Computed values

Calculations on AuRhSe4 (space group P2/m, #10) with DFT (r2SCAN) yield a V_zz at the Rh nucleus of 2.84 ×10²¹ V/m² and an EFG asymmetry (Rh) of 0.29.
With r²SCAN+rVV10, we obtain for C8H12Cl2N4Zn (space group P-1) a V_zz at the Zn nucleus of 5.12 ×10²¹ V/m², an EFG asymmetry (Zn) of 0.34, an absolute value of eQV_zz/h at the zinc nucleus of 15.1 MHz and a highest Zn NQR frequency of 4.44 MHz.
Calculations on Ca5Sn2Te2 (space group Cmce) with r²SCAN+rVV10 yield a V_zz at the Sn nucleus of 22.7 ×10²¹ V/m², an EFG asymmetry (Sn) of 0.07, a V_zz at the Te nucleus of -3.73 ×10²¹ V/m² and an EFG asymmetry (Te) of 0.01.
With r²SCAN+U, we obtain for Ba2CoInO5 (space group P2_1, #4) a V_zz at the Co nucleus of 13.1 ×10²¹ V/m², an EFG asymmetry (Co) of 0.73, an absolute value of eQV_zz/h at the cobalt nucleus of 133 MHz, a highest Co NQR frequency of 27.0 MHz, a V_zz at the In nucleus of 7.58 ×10²¹ V/m² and an EFG asymmetry (In) of 0.24.
With DFT (r2SCAN), we obtain for SrVN2 (space group P2_1/c, #14) a V_zz at the Sr nucleus of -8.14 ×10²¹ V/m², an EFG asymmetry (Sr) of 0.31, an absolute value of eQV_zz/h at the strontium nucleus of 60.0 MHz, a highest Sr NQR frequency of 9.93 MHz, a V_zz at the V nucleus of -6.46 ×10²¹ V/m² and an EFG asymmetry (V) of 0.94.
Calculations on TiVAs2 (space group P-3m1, #164) with DFT (r2SCAN) yield a V_zz at the Ti nucleus of -4.41 ×10²¹ V/m², an EFG asymmetry (Ti) of 0.02, an absolute value of eQV_zz/h at the titanium nucleus of 26.4 MHz, a highest Ti NQR frequency of 5.65 MHz, a V_zz at the V nucleus of -2.04 ×10²¹ V/m² and an EFG asymmetry (V) of 0.02.
Calculations on Eu4P2I3 (space group P-3m1) with r²SCAN+rVV10 yield a V_zz at the P nucleus of 0.30 ×10²¹ V/m² and an EFG asymmetry (P) of 0.00.
Calculations on SrAu2GaAl (space group P4/nmm, #129) with DFT (r2SCAN) yield a V_zz at the Sr nucleus of 1.98 ×10²¹ V/m², an EFG asymmetry (Sr) of 0.00, an absolute value of eQV_zz/h at the strontium nucleus of 14.6 MHz, a highest Sr NQR frequency of 2.43 MHz, a V_zz at the Ga nucleus of -3.18 ×10²¹ V/m² and an EFG asymmetry (Ga) of 0.00.